{"formula": "diamond cubic Si", "sg": "Fd-3m", "case": "In on Si's site next to Pt on Si's site, in its lowest form at each charge", "xc": "DFT (r2SCAN)", "Ω_rel for q = +1 with EF at the valence-band maximum [Å^3]": 10.3, "ΔV_rel (q = +1, EF = EC) [Å^3]": 7.5, "strain derivative of the defect formation energy, dE_f/dε, for biaxial tension in the (001) plane, q = +1, EF at the VBM [meV/%]": -79, "strain sensitivity of the defect formation energy under [110] uniaxial tensile stress, signed minimum over orientations (q = +1, Fermi level at VBM) [meV/%]": -45, "max. dE_f/dε over orientations (uniaxial stress ∥ [110], tensile ε > 0, q = +1, EF = E_VBM) [meV/%]": -29}
{"formula": "AlN (0001) face with adsorbed fluorine (F/top-layer Al atomic ratio = 0.75)", "case": "surface F atom (bonded to Al; 0.1 Å below the adsorbate-free surface's top heavy atom; F-Al 1.66 Å; one of 3 alike) beside intact adsorbed SiH4, adsorbate coverage of 1.00 per nm²", "xc": "r2SCAN ΔSCF on r2SCAN+rVV10 geometries", "remark": "its lab check passed, but had no case like this; the slab has an unscreened polarization field; the slab's own field lowers the top's lines by roughly 0.55 eV against the substrate's; a bond of the surface opens", "F 1s core-level binding energy (CLBE, from the surface's pre-adsorption vacuum level, aligned to one measured peak) [eV]": 690.31}
{"formula": "rutile TiO₂ (110) with no adsorbates", "case": "reaction H2 → H* + H* (dissociative adsorption), 1.15 nm² slab cell", "xc": "transition-state theory on HSE06-D3(BJ)//r2SCAN+rVV10", "remark": "r2SCAN+rVV10 missed its lab check on barriers; sensitive to the slab's thickness", "common logarithm of the barrier-crossing frequency per free site, in s⁻¹, from the gas at 1 Torr and 100 °C": -4.8, "common logarithm of the barrier-crossing frequency per free site, in s⁻¹, from the gas at 1 Torr and 200 °C": -3.1, "common logarithm of the barrier-crossing frequency per free site, in s⁻¹, from the gas at 1 Torr and 300 °C": -2.0, "common logarithm of the barrier-crossing frequency per free site, in s⁻¹, from the gas at 1 Torr and 400 °C": -1.2, "log10 k (s⁻¹) for barrier crossing from the adsorbed state, 100 °C": 1.6}
{"formula": "NH₂O⁻-induced Si–Si bond breaking in SiH(OSiH₃)₂–SiH₃ in water (cluster model for native silicon oxide)", "case": "3 added explicit waters, c(etchant) = 1 mol/L, along the associative path", "xc": "ωB97M-V/SMD//B3LYP-D4", "remark": "this method missed its lab check", "relative Gibbs energy of the pre-reactive complex (25 °C, separated reactants as zero) [kJ mol⁻¹]": 24.8, "Gibbs free energy of the first intermediate (adduct) relative to the separated reactants at 25 °C [kJ mol⁻¹]": -22.5, "free energy of the second transition state (Si–Si bond breaking) with respect to the isolated reactants at 25 °C [kJ mol⁻¹]": 1.5, "Gibbs energy of the 2nd intermediate with respect to the infinitely separated reactants at 25 °C (bond ruptured, new group attached to the centre) [kJ mol⁻¹]": -12.6, "ΔG‡ for H transfer via TS3 measured from the separated reactants at 25 °C [kJ mol⁻¹]": 10.8, "G(product complex) − G(separated reactants) at 25 °C [kJ mol⁻¹]": -127.9}
{"formula": "adsorbed Si atom on Ir(100)", "xc": "RPBE//rev-vdW-DF2", "remark": "the same calculation in rev-vdW-DF2 missed its lab check", "E_form using SiH₄ gas and H₂ gas as references [eV]": -2.11}
{"formula": "atomic F on Si-terminated Mo₃Si(110) with 14.8 F per nm² preadsorbed", "case": "simulation cell of 1.35 nm² in the surface plane", "xc": "rev-vdW-DF2", "remark": "this method missed its lab check on clean surfaces; the surface itself rearranges; the layer has a lower arrangement that the search missed; may include a further rebuilding of the surface", "adsorption energy E_ads (negative = bound) [eV]": -4.62}
{"formula": "monoclinic ZrO2", "sg": "P21/c", "case": "Al on Zr's site next to Si on Zr's site, charge 0, spin 1/2, about C1 symmetry, nucleus: Zr with 7 O at 2.07 to 2.22 Å, 2.22 Å from the atom with the most spin", "xc": "DD-PBE0 on HSE06 geometries", "remark": "a lower, rearranged state exists; the isotropic part lacks core polarization", "⁹¹Zr dipolar hyperfine term T (A∥ = a_iso + 2T) [MHz]": 0.66}
{"formula": "β-gallium oxide", "sg": "No. 12", "case": "aluminum–iron defect pair (Al(Ga)–Fe(Ga)), charge +1, spin 2, on the Ga site with 6 O at a mean 2.00 Å and the Ga site with 6 O at a mean 2.00 Å, about C1 symmetry, nucleus: Fe with 6 O at 1.86 to 2.18 Å, part of the defect and with the most spin", "xc": "PBEsol on HSE06 geometries", "remark": "the ground state is unsure", "net spin within the atom's Voronoi cell [electrons]": 3.201}
{"formula": "cubic yttrium oxide", "sg": "No. 206", "case": "substitutional antimony impurity at the yttrium site (Sb(Y)), at the Y site with 6 O neighbors (average distance 2.28 Å), spin moment 1 μB in the -3 charge state and 0 μB in the -4 charge state", "xc": "hybrid DFT (HSE06)", "remark": "it has rearranged away from the named sites; one charge is never the lowest (negative U); the same atoms are lower as another defect; the host also self-traps holes; such values missed their lab check", "full width at half maximum of the emission band at 0 K for hole capture at charge -4 [eV]": 0.46}
{"formula": "bare Cu(111) surface", "case": "ordered monolayer of the carboxylic acid C8H8O2 (R-COOH → RCOO* + ½ H2, R = benzyl), molecular coverage 4.55 nm⁻², 2 per periodic cell", "xc": "r2SCAN+rVV10 on rev-vdW-DF2 geometries", "remark": "not checked against measurements", "monolayer formation energy per molecule from the uncoated substrate and the vapor (negative values favorable) [eV]": -1.27, "work function of the unfunctionalized surface [eV]": 4.96}
{"formula": "amorphous In-Zn-O with In:Zn = 1:3", "case": "Zn atom (bonded to 4 O; 2.53 Å from the defect) at an O vacancy with one H 3.4 Å away (charge -1; as H on metal; the missing O was bonded to 4 Zn; the metals nearest to the vacant site are In at 1.8 Å, Zn at 1.9 Å, Zn at 1.9 Å, Zn at 2.7 Å and Zn at 3.1 Å)", "xc": "HSE06 on r2SCAN geometries", "remark": "such values missed their lab check; a learned potential made the glass; it may ionize in a larger cell; metals trap two of the electrons, and in HSE06 such forms are almost never as stable as charge +1", "⁶⁷Zn NQCC (C_Q) [MHz]": 33.6}
{"formula": "α-cristobalite SiO2(101) with 4.9 single silanols per nm²", "case": "C atom (in C10H10O3Sc; bonded to H, O and 2 C; one of 2 alike) of the adsorbed product of the step O-Sc(C5H5)2* + O3 → O-Sc(C5H5)(C5H5O3)* (earlier: ScCp3 binds at O-H and loses Cp as CpH), coverage 0.61 per nm²", "xc": "HSE06 ΔSCF on r2SCAN+rVV10 geometries", "remark": "not checked against measurements; the product may have lower forms", "core-level C 1s binding-energy shift (relative to C bonded to H, 2 C and Sc in gaseous ScCp3) [eV]": 2.13}
{"formula": "bare Au(111)", "case": "ordered monolayer of the amine C18H39N (R-NH2 → RNH2*, R = octadecyl)", "xc": "BEEF-vdW on rev-vdW-DF2 geometries", "remark": "not checked against measurements; without the herringbone reconstruction; a small difference, which magnifies errors; at one density or more, not every molecule is bonded to the surface", "incremental reaction energy per added molecule (3.92 → 4.58 nm⁻², negative if exothermic) [eV]": 0.1, "incremental reaction energy per added molecule (4.58 → 5.49 nm⁻², negative if exothermic) [eV]": -2.8}
{"formula": "gas-phase ion-pair formation e⁻ + AcOtBu → (CH3)3COCO⁺ (as loosely held pieces) + CH3⁻ + e⁻", "case": "parent molecule: tert-butyl acetate", "xc": "CCSD(T)//ωB97X-D3(BJ)", "remark": "not checked against measurements", "Eth (thermochemical, 0 K) [eV]": 9.67}
{"formula": "an Al vacancy near the interface of SiO2 on the polar faces of Al0.25Ga0.75N", "case": "3.9 Å into the Al0.25Ga0.75N from interface 2, the N face, (000-1), of Al0.25Ga0.75N against SiO2, at a site bonded to 4 N", "xc": "hybrid DFT (HSE06)", "remark": "one site in one model; not converged with the cell's size; an unsure charge correction; this method missed its lab check", "-2/-3 trap level above the Al₀.₂₅Ga₀.₇₅N valence band edge [eV]": 2.11, "energy from the -2/-3 defect transition level up to the Al₀.₂₅Ga₀.₇₅N CBM [eV]": 1.61, "(-2/-3) charge transition level above the VBM of amorphous SiO₂ [eV]": 3.04, "E_CBM(a-SiO₂) − ε(-2/-3) [eV]": 4.43}
{"formula": "HCl-dosed β-Si₃N₄(0001) (5.3 nm⁻² HCl on 6.0 nm⁻² NH₂ and 6.0 nm⁻² NH)", "case": "one impact of a neutral 25 eV Ar atom, normal incidence, aimed 0.1 Å from the highest Si atom, on a line passing 1.22 Å from H 4.1 Å above the top and 0.33 Å from H 3.1 Å above the top, slab at 0 K, at the moment of greatest force on the projectile", "xc": "RPBE on r2SCAN geometries", "remark": "not checked against measurements; one trajectory, not a mean", "relative potential energy (reference: substrate at rest, projectile far from the surface) [eV]": 6.25}
{"formula": "amorphous In-Ga-Zn oxide (In:Ga:Zn = 3:1:1)", "case": "Ga atom (bonded to 4 O at 1.82 to 1.89 Å) (the lower in coupling of 2 such), defect-free, quenched sample 8", "xc": "r2SCAN with semicore states", "remark": "such values missed their lab check; a learned potential made the glass", "C_Q(⁷¹Ga) [MHz]": -20.3}
{"formula": "2H-molybdenum diselenide", "case": "iron in an interstitial position (Feᵢ)", "xc": "r2SCAN+rVV10", "remark": "a lower state may be missing", "number of singly occupied orbitals in the +2 charge state": 4, "number of singly occupied orbitals in the +1 charge state": 3, "number of singly occupied orbitals in the 0 charge state": 2, "number of singly occupied orbitals in the -1 charge state": 1, "local magnetic moment on the Fe atom in charge state +2, within its PAW sphere [μ_B]": 3.35, "local magnetic moment on the Fe atom in charge state +1, within its PAW sphere [μ_B]": 2.54}
{"formula": "amorphous In-Ga oxide (In:Ga = 1:5)", "case": "O atom (bonded to 3 Ga at 1.87 to 2.02 Å), defect-free, quenched sample 7", "xc": "LAK on r2SCAN geometries", "remark": "such values missed their lab check; a learned potential made the glass", "¹⁷O quadrupole coupling constant (C_Q) [MHz]": 6.36}
{"formula": "InGaZnO₄ (amorphous, low density, 5.53 g/cm³)", "case": "O atom (neighbours Ga at 1.83 Å (which has 5 O), Zn at 1.96 Å (4 O), Zn at 2.03 Å (4 O), Zn at 2.23 Å (4 O)), pristine, quenched model 5, 1 eV broadening, energies calibrated against the measured ZnO peak", "xc": "LAK with a full core hole on r2SCAN geometries", "remark": "such values missed their lab check; a learned potential made the glass", "O K-edge absorption threshold (taken at a cross-section of 0.25 Mb) [eV]": 532.27, "O K-edge XAS intensity-weighted average energy (IWAE, 528–548 eV) [eV]": 538.55, "photon energy of the 1st of 2 absorption maxima at the oxygen K edge [eV]": 535.4, "energy of the 2nd of 2 maxima in the oxygen K-edge X-ray absorption spectrum [eV]": 537.5}
{"formula": "PtSi", "sg": "Pnma", "case": "cleavage on the (100) plane, MnP-type structure, axes b < a < c, cut between atomic planes 0.81 Å apart, with Si outermost on both sides", "xc": "DFT (r2SCAN)", "remark": "not checked against measurements; in r2SCAN the structure is unstable, or nearly so, even before it's strained", "relaxed work of separation W_sep in the 1×1 surface cell (both surfaces combined) [J/m2]": 3.18, "ideal work of separation W_sep to create two unrelaxed surfaces [J/m2]": 3.62, "rigid W_sep per broken bond [eV]": 0.61}
{"formula": "sphalerite-type ZnS(110) carrying one H₂S per surface Zn atom, one in three dissociated to SH and H", "case": "reaction S-H* + InMe3 → S-InMe2* + CH4 (first ligand exchange), 1.22 nm² slab cell", "xc": "RPBE//r2SCAN+rVV10", "remark": "r2SCAN+rVV10 missed its lab check on barriers", "energy barrier measured from the adsorbed state [eV]": 0.21, "ΔE‡ measured from the infinitely separated reactants [eV]": 0.40, "reverse reaction barrier relative to the adsorbed product state [eV]": 2.16, "overall kinetic barrier for reaction and desorption (largest cumulative climb between any state and a later one) [eV]": 0.40}
{"formula": "a-InGaZnO (In:Ga:Zn = 2:3:1)", "case": "O atom (bonded to 2 Ga; 1.59 Å from the defect) at interstitial H (charge +1; as a hydroxyl; nearest metals Ga at 2.5 Å, In at 2.6 Å, Zn at 2.7 Å, In at 2.8 Å and Ga at 2.8 Å)", "xc": "HSE06 on r2SCAN geometries", "remark": "such values missed their lab check; a learned potential made the glass", "¹⁷O quadrupole coupling constant (C_Q) [MHz]": 3.96}
{"formula": "PSG with a 1:8 P:Si atomic ratio (modeled as Si₃₂P₄O₇₄)", "case": "reaction P-O + HBr → P-Br + H-O of one molecule with one P-O bond, one 1.58 Å site chosen for low transition-state and product energies, attacked P having 4 O nearest neighbours, leaving O having 1 P and 1 Si, at an angle of 143° to the bond", "xc": "r2SCAN+rVV10", "remark": "the glass is a bond-switching model; other bonds change too; the highest of 2 saddles; a higher saddle may lie on the way", "ΔE_ZPE at the TS (vs. free gas + empty glass) [eV]": 0.09}